First-principles data

| compound | system | functional | result |
|---|---|---|---|
| gas-phase reaction Sc(NMe2)3 → Sc(NMe2)2 + NMe2 | - | PBE0-D3(BJ) | r(Sc-N), leaving ligand, reactant geometry 2.004 Å; total WMBO to the leaving ligand 0.87; relaxed bond stiffness (inverse compliance) of the bond being cleaved 248 N/m; Bader charge of the leaving ligand in the reactant -0.66 e; electronic dissociation energy to frozen fragments 363 kJ/mol |
| gas-phase reaction Sc(NiPr2)3 → Sc(NiPr2)2 + NiPr2 | - | PBE0-D3(BJ) | r(Sc-N), leaving ligand, reactant geometry 2.035 Å; total WMBO to the leaving ligand 0.80; relaxed bond stiffness (inverse compliance) of the bond being cleaved 212 N/m; Bader charge of the leaving ligand in the reactant -0.66 e; electronic dissociation energy to frozen fragments 393 kJ/mol |
| gas-phase reaction ScCl2(NEtMe) → ScCl2 + NEtMe | - | PBE0-D3(BJ) | r(Sc-N), leaving ligand, reactant geometry 1.936 Å; total WMBO to the leaving ligand 1.06; relaxed bond stiffness (inverse compliance) of the bond being cleaved 315 N/m; Bader charge of the leaving ligand in the reactant -0.53 e; electronic dissociation energy to frozen fragments 382 kJ/mol |
| the gas-phase reaction Sc(hmds)3 → Sc(hmds)2 + hmds | hmds: bis(trimethylsilyl)amido | PBE0-D3(BJ) | r(Sc-N), leaving ligand, reactant geometry 2.034 Å; total WMBO to the leaving ligand 0.77; relaxed bond stiffness (inverse compliance) of the bond being cleaved 200 N/m; Bader charge of the leaving ligand in the reactant -0.67 e; electronic dissociation energy to frozen fragments 521 kJ/mol |
| gas-phase reaction Sc(triaz)3 → Sc(triaz)2 + triaz | triaz: 1,3-diisopropyltriazenido | PBE0-D3(BJ) | r(Sc-N), leaving ligand, reactant geometry 2.193 Å; total WMBO to the leaving ligand 0.88; Bader charge of the leaving ligand in the reactant -0.71 e; electronic dissociation energy to frozen fragments 505 kJ/mol |
| gas-phase reaction ScCp2(hmds) → ScCp2 + hmds | hmds: bis(trimethylsilyl)amido | PBE0-D3(BJ) | r(Sc-N), leaving ligand, reactant geometry 2.062 Å; total WMBO to the leaving ligand 0.69; relaxed bond stiffness (inverse compliance) of the bond being cleaved 175 N/m; Bader charge of the leaving ligand in the reactant -0.69 e; electronic dissociation energy to frozen fragments 463 kJ/mol |
| gas-phase reaction ScCl2(hmds) → ScCl2 + hmds | hmds: bis(trimethylsilyl)amido | PBE0-D3(BJ) | r(Sc-N), leaving ligand, reactant geometry 1.978 Å; total WMBO to the leaving ligand 0.84; relaxed bond stiffness (inverse compliance) of the bond being cleaved 228 N/m; Bader charge of the leaving ligand in the reactant -0.55 e; electronic dissociation energy to frozen fragments 529 kJ/mol |
| gas-phase reaction ScCl2(NEt2) → ScCl2 + NEt2 | - | PBE0-D3(BJ) | r(Sc-N), leaving ligand, reactant geometry 1.947 Å; total WMBO to the leaving ligand 0.94; relaxed bond stiffness (inverse compliance) of the bond being cleaved 287 N/m; Bader charge of the leaving ligand in the reactant -0.52 e; electronic dissociation energy to frozen fragments 382 kJ/mol |